When W2SrO6 [C2/m] (600 K) is calculated with r²SCAN+U, the cubic-to-harmonic force ratio in percent at classical thermal displacements is 22, the percent 4-phonon contribution to τ⁻¹ of heat-carrying phonons is 11 and the percent of lattice heat conduction due to interband phonon tunneling is 15.